{"compound": "NbO4Sr2", "space_group": "I4/mmm", "system": "+2% strain along [110], no Poisson relaxation", "method": "HSEsol", "calculated bandgap energy [eV]": 0.00}
{"compound": "Ag4CaCd", "space_group": "F-43m", "method": "rSCAN", "D(E) averaged from about 0.2 eV below to about 0.2 eV above EF [states/eV per atom]": 0.467}
{"compound": "PbS3Sn2", "space_group": "Immm", "method": "r²SCAN", "mean atomic volume [Å^3/atom]": 25.2}
{"compound": "O8Sr6Zr", "space_group": "Fm-3m", "method": "PBEsol", "Hill-averaged shear modulus GH [GPa]": 58.51, "isotropic Young's modulus in the Voigt–Reuss–Hill (VRH) scheme [GPa]": 145.1, "C11 [GPa]": 176.7, "C12 [GPa]": 51.11, "C44 [GPa]": 55.84}